Computed values

Crystal; Symmetry; Case; Functional; Remark; Result
rhombohedral ZrS2; R-3m; two-dimensional structure, 3 ML; N12; -; conduction-band effective mass 0.52 m0
hexagonal AgCuFe2O4; P-6m2; manganese at the silver position (Mn_{Ag}), sublattice concentration 1/4; DFT-HSE06; doubtful: it includes the strain energy of another functional's geometry; ΔE_sub -1.06 eV